Simulation summary

monoclinic CdPbC4N4S4 [No. 5]
functional: SevenNet-l3i5 (machine-learned potential)
Hill-averaged shear modulus G_H: 2.76 GPa
E_Hill: 7.12 GPa
ν_H: 0.290
polycrystalline P-wave velocity: 1.802 km/s
polycrystalline transverse sound velocity: 0.981 km/s
elastic Debye temperature θ_D: 114.8 K

orthorhombic Ga2S3 (gallium sulfide) [No. 44]
functional: DFT (PBEsol)
Hill-averaged shear modulus G_H: 24.01 GPa
E_Hill: 58.78 GPa
ν_H: 0.224
polycrystalline P-wave velocity: 4.274 km/s
polycrystalline transverse sound velocity: 2.549 km/s

Cu3PtNi2 [P3m1]
functional: EAM (force field)
Hill-averaged shear modulus G_H: 54.93 GPa
E_Hill: 146.5 GPa
C11: 244.8 GPa
C12: 114.0 GPa
C13: 86.57 GPa
C33: 258.0 GPa

orthorhombic Cd7S4Te3 [No. 44]
functional: Stillinger-Weber (force field)
Hill-averaged shear modulus G_H: 28.64 GPa
E_Hill: 72.42 GPa
maximum phonon frequency at Γ (simulation cell): 365.2 cm⁻¹
ν_H: 0.264
polycrystalline P-wave velocity: 4.065 km/s
polycrystalline transverse sound velocity: 2.301 km/s

trigonal In2Ga3AlSb6 (indium gallium aluminum antimonide) [No. 156]
functional: PET-MAD-S 1.6 (machine-learned potential)
Hill-averaged shear modulus G_H: 25.55 GPa
E_Hill: 64.74 GPa
C11: 83.42 GPa
C12: 30.80 GPa
C13: 22.47 GPa
C33: 98.69 GPa

orthorhombic SrYAuSTe2 [No. 63]
functional: PET-OMAD-S+D3(BJ) (machine-learned potential)
Hill-averaged shear modulus G_H: 32.46 GPa
E_Hill: 81.85 GPa
ν_H: 0.261
polycrystalline P-wave velocity: 3.703 km/s
polycrystalline transverse sound velocity: 2.106 km/s
elastic Debye temperature θ_D: 238.4 K

orthorhombic intermetallic Ta5Ru [No. 65]
functional: PET-OMat-S (machine-learned potential)
Hill-averaged shear modulus G_H: 59.96 GPa
E_Hill: 164.2 GPa
ν_H: 0.369
polycrystalline P-wave velocity: 4.250 km/s
polycrystalline transverse sound velocity: 1.936 km/s
elastic Debye temperature θ_D: 250.7 K

cubic Mg6ZrO8 (magnesium zirconium oxide) [No. 225]
functional: rigid-ion Morse (force field)
Hill-averaged shear modulus G_H: 72.73 GPa
E_Hill: 183.8 GPa
C11: 203.7 GPa
C12: 92.49 GPa
C44: 87.03 GPa
ν_H: 0.264

trigonal intermetallic IrAg2CuAl4 [No. 156]
functional: PET-MAD-S 1.6 (machine-learned potential)
Hill-averaged shear modulus G_H: 42.79 GPa
E_Hill: 115.1 GPa
C11: 202.2 GPa
C12: 99.72 GPa
C13: 67.76 GPa
C33: 234.7 GPa

orthorhombic intermetallic TaNbMn [No. 74]
functional: HSE06 hybrid DFT
remark: doubtful
Hill-averaged shear modulus G_H: 65.16 GPa
E_Hill: 169.7 GPa
ν_H: 0.302
polycrystalline P-wave velocity: 4.622 km/s
polycrystalline transverse sound velocity: 2.461 km/s
elastic Debye temperature θ_D: 318.9 K

hexagonal Mg3Y3RhSi2 (magnesium yttrium rhodium silicide) [No. 189]
functional: PET-OMat-S (machine-learned potential)
Hill-averaged shear modulus G_H: 48.48 GPa
E_Hill: 119.4 GPa
C11: 131.4 GPa
C12: 38.26 GPa
C13: 51.77 GPa
C33: 121.7 GPa

Hg3CdSeTe3 [Pmm2]
functional: SOGGA
Hill-averaged shear modulus G_H: 13.70 GPa
E_Hill: 37.32 GPa
ν_H: 0.362
polycrystalline P-wave velocity: 2.912 km/s
polycrystalline transverse sound velocity: 1.353 km/s
elastic Debye temperature θ_D: 142.0 K

tetragonal InP (indium phosphide) [No. 136]
functional: PET-OMAD-S (machine-learned potential)
Hill-averaged shear modulus G_H: 20.98 GPa
E_Hill: 56.33 GPa
C11: 74.91 GPa
C12: 51.42 GPa
C13: 43.89 GPa
C33: 113.1 GPa
measured: InP (F-43m): shear modulus 33 GPa; InP (zincblende, F-43m): Young's modulus 93.8 GPa (isotropic polycrystal average)

rhombohedral ScZrN2 (scandium zirconium nitride) [No. 166]
functional: PET-MAD-S 1.6 (machine-learned potential)
Hill-averaged shear modulus G_H: 157.4 GPa
E_Hill: 378.4 GPa
C11: 416.1 GPa
C12: 102.7 GPa
C13: 116.4 GPa
C33: 403.8 GPa

In5GaP5Bi [Pmm2]
functional: GFN1-xTB (tight binding)
Hill-averaged shear modulus G_H: 18.90 GPa
E_Hill: 51.50 GPa
ν_H: 0.362
polycrystalline P-wave velocity: 4.175 km/s
polycrystalline transverse sound velocity: 1.940 km/s
elastic Debye temperature θ_D: 214.8 K

tetragonal Ga2AlPAs2 [No. 119]
functional: GFN1-xTB (tight binding)
Hill-averaged shear modulus G_H: 31.35 GPa
E_Hill: 80.74 GPa
C11: 111.2 GPa
C12: 30.65 GPa
C13: 48.74 GPa
C33: 91.91 GPa

Co2NiSn2 [R3m]
functional: PET-OMat-S (machine-learned potential)
Hill-averaged shear modulus G_H: 22.97 GPa
E_Hill: 64.95 GPa
C11: 215.4 GPa
C12: 105.0 GPa
C13: 88.99 GPa
C33: 155.7 GPa

AuTlI2Br2 [C2/c]
functional: rVV10
Hill-averaged shear modulus G_H: 5.73 GPa
E_Hill: 15.53 GPa
maximum phonon frequency at Γ (simulation cell): 197.3 cm⁻¹
enthalpy of mixing ΔH_mix from the C2/m end members AuTlBr4 and AuTlI4: -3.189 meV/atom
ν_H: 0.355

orthorhombic MgZn2S2Te [No. 44]
functional: PET-MAD-S 1.6 (machine-learned potential)
Hill-averaged shear modulus G_H: 25.37 GPa
E_Hill: 66.41 GPa
ν_H: 0.309
polycrystalline P-wave velocity: 4.743 km/s
polycrystalline transverse sound velocity: 2.494 km/s
elastic Debye temperature θ_D: 289.7 K

hexagonal NaAgTe (sodium silver telluride) [No. 194]
functional: DFT (PBEsol)
Hill-averaged shear modulus G_H: 13.45 GPa
E_Hill: 35.29 GPa
C11: 92.32 GPa
C12: 54.64 GPa
C13: 16.60 GPa

Ge2Sn3 [R3m]
functional: GFN1-xTB (tight binding)
Hill-averaged shear modulus G_H: 8.50 GPa
E_Hill: 24.42 GPa
C11: 75.51 GPa
C12: 69.33 GPa
C13: 42.76 GPa
C33: 107.6 GPa

tetragonal SrMgPdGe2 (strontium magnesium palladium germanide) [No. 119]
functional: PET-MAD-S 1.6 (machine-learned potential)
Hill-averaged shear modulus G_H: 36.89 GPa
E_Hill: 93.19 GPa
C11: 102.2 GPa
C12: 37.10 GPa
C13: 49.69 GPa
C33: 116.9 GPa

monoclinic Rh2Bi2SeS [No. 4]
functional: DFT (PBEsol)
Hill-averaged shear modulus G_H: 62.29 GPa
E_Hill: 160.1 GPa
maximum phonon frequency at Γ (simulation cell): 296.4 cm⁻¹
enthalpy of mixing ΔH_mix from the P213 end members RhBiSe and RhBiS: 8.883 meV/atom
ν_H: 0.285
polycrystalline P-wave velocity: 4.503 km/s

CaAgN [P42/mmc]
functional: DFT (PBEsol)
Hill-averaged shear modulus G_H: 42.39 GPa
E_Hill: 109.4 GPa
C11: 239.0 GPa
C12: 59.01 GPa
C13: 37.03 GPa